Calculated properties

DFT-r2SCAN predicts that P at the Σ7 (0001) twist grain boundary in hcp Ru (one impurity atom per 1.33 nm²) (remark: only its sign was checked against measurements) has a Rice-Wang change in the work of separation per solute atom (negative if embrittling) (solute at its most stable site on either fracture surface) of -1.52 eV and a change in the work of separation per area (solute at its most stable site on either fracture surface) of -0.18 J/m².